At the r²SCAN+rVV10 with HSE06 band edges level, P-62m Pd2Si(0001) on Fm-3m CeO2(111) (remark: this method failed a lab check: a barrier's change between two metals on one substrate) shows an electron barrier height of 0.75 eV and a hole barrier height of 2.73 eV.
According to r²SCAN, the a-HfO₂–Mn₃Ni interface (remark: a learned potential made the glass; this method failed a lab check: effective work function on HfO₂) has a WF_eff of 4.186 eV.
At the r²SCAN with HSE06 band edges level, the interface between PdSn₃ and Ge (001) (remark: this method failed its lab check) shows an electron barrier height of 0.57 eV and a hole barrier height of 0.08 eV.
At the r²SCAN+rVV10 with HSE06 band edges level, a film of BiFeO₃ (11-20) [R3c] on GaP (110) [F-43m] shows a ΔE_v (BiFeO₃ relative to GaP) of -1.78 eV and a ΔE_c (BiFeO₃ relative to GaP) of -0.61 eV.
According to r²SCAN+rVV10 with HSE06 band edges, C (110) (diamond type) with a Pt (001) overlayer has an electron barrier height of 3.96 eV.
At the r²SCAN with HSE06 band edges level, YSb on 4H-SiC(0001) (remark: this method failed its lab check) shows an electron barrier height of 1.26 eV and a hole barrier height of 1.88 eV.
According to r²SCAN+rVV10, I41/amd TiO2(112) on Pna21 MgGeN2(010) has a work of separation (WoS) of 2.28 J/m^2, a shortest interatomic distance across the interface of 1.77 Å and a potential step due to the interface dipole of 1.65 eV.
At the r²SCAN+rVV10 level, a PbSe (110) [Fm-3m]/InTaO₄ (110) [P2/c] junction shows a work of separation (WoS) of 0.66 J/m^2, a shortest interatomic distance across the interface of 2.33 Å and a potential step due to the interface dipole of -0.14 eV.
At the r²SCAN level, the interface between Nb₆C₅ and 3C-SiC (110) shows an interfacial energy of 2.04 J/m^2.
According to r²SCAN+rVV10 with HSE06 band edges, a film of Cu₂CdSnTe₄ (101) [I-42m] on Ba₂TiO₄ (010) [P2₁/c] has a ΔE_v (Cu₂CdSnTe₄ relative to Ba₂TiO₄) of 2.24 eV and a ΔE_c (Cu₂CdSnTe₄ relative to Ba₂TiO₄) of -3.02 eV.
At the r²SCAN+rVV10 level, P63/mmc Al5C3N(0001) on Cm AlGa3N4(010) [wurtzite (11-20)] shows a work of separation (WoS) of 1.46 J/m^2, a shortest interatomic distance across the interface of 1.90 Å and a potential step due to the interface dipole of -0.87 eV.
At the a dielectric-dependent hybrid with spin–orbit coupling level, the LaScO₃/KₓNa₁₋ₓTaO₃ (x = 0.5) heterojunction on LaScO₃(001) (remark: this method failed a lab check: barrier for electrons) shows a ΔE_c (K₀.₅Na₀.₅TaO₃ relative to LaScO₃) of -2.407 eV.